α-cristobalite SiO2(101) with 4.9 Cl per nm², O atom (bonded to Si and Cl of the surface) of reacted atomic O (turned into ClO (with Cl from the slab, on Si)), coverage 0.61 per nm² by HSE06 ΔSCF on r2SCAN+rVV10 geometries (remark: its lab check passed, but had no case like this; other products may be lower; less sure, as electrons probably drifted into a level that the hole pulls down) -> O 1s binding energy (referenced to the vacuum level of the adsorbate-free surface, calibrated to one measured line) 539.35 eV, O 1s core-level shift with respect to the substrate line 0.93 eV